Simulation summary

Q: What does DFT-PBE give for Al$_2$Pd$_3$Ti (P$\bar{3}$m1, no. 164)?
A: The density of states within about 0.2 eV of the Fermi level is 0.376 states/eV per atom.

Task: estimate the DFT (LDA) result for GeSc2Se2Te2 (R3m).
Answer: density of states within about 0.2 eV of the Fermi level 0.239 states/eV per atom

Task: estimate the DFT-PBEsol result for CdSr$_2$TeS$_6$ (I4/m, no. 87).
Answer: density of states within about 0.2 eV of the Fermi level 0.175 states/eV per atom

Task: estimate the DFT-PBEsol result for SrInAl2As (P3m1).
Answer: density of states within about 0.2 eV of the Fermi level 0.401 states/eV per atom

Q: What does DFT-r2SCAN give for ZnHg (P4/mmm, no. 123)?
A: The density of states within about 0.2 eV of the Fermi level is 0.267 states/eV per atom, the elastic constant C11 is 55.56 GPa, the elastic constant C12 is 43.46 GPa, the elastic constant C13 is 45.95 GPa, the elastic constant C33 is 175.8 GPa and the elastic constant C44 is 16.68 GPa.

Q: What does DFT-PBE give for hexagonal close-packed titanium?
A: The density of states within about 0.2 eV of the Fermi level is 1.088 states/eV per atom.

Task: estimate the DFT-r2SCAN result for HfRu2NiSi4 (Pm) (-0.5% uniaxial strain along [001]).
Answer: density of states within about 0.2 eV of the Fermi level 0.297 states/eV per atom, energy relative to the unstrained cell 0.156 meV/atom and uniaxial stress, positive in tension -0.691 GPa

As measured, unstrained MnSn2 (I4/mcm) has an ordered moment of 2.33 μB (for Mn).
Task: estimate the DFT-PBEsol result for manganese distannide (I4/mcm, no. 140) (-2.25% biaxial strain parallel to (100), zero out-of-plane strain).
Answer: density of states within about 0.2 eV of the Fermi level 0.555 states/eV per atom, spin polarisation near the Fermi level -33.25 %, largest spin moment on one atom 2.044 μB and mean in-plane stress, positive in tension -6.456 GPa